Simulation summary

In2AlN3 (Cmc21), (100) surface / r²SCAN / IP: 5.29 eV